crystal	symmetry	method	nearest neighbours (Cr–H) [Å]	nearest neighbours (Li–H) [Å]
Li3CrH7	No. 8	DFT (r2SCAN)	1.63	1.83